Calculations on VCo3Ga2 [#123] with SOGGA yield an elastic stiffness coefficient c33 of 288.9 GPa, an elastic stiffness coefficient c44 of 140.0 GPa, an isotropic Poisson ratio (VRH) of 0.303, an aggregate compressional wave velocity VP of 6.286 km/s, a vt (polycrystal) of 3.341 km/s and an elastic-constant Debye temperature TD of 494.8 K.
Calculations on RuGe [#221] with DFT-HSE06 yield a DOS near EF (about ±0.4 eV) of 0.162 states/eV per atom.
Calculations on MgLi2SiSe4 [#121] with PET-OMAD-S (machine-learned potential) yield an incompressibility of 37 GPa.
Calculations on MgPd2Ag [#123] with DFT-PBEsol yield a minimum optical phonon frequency ω_min at the Γ point (imaginary modes negative) of 123.0 cm-1.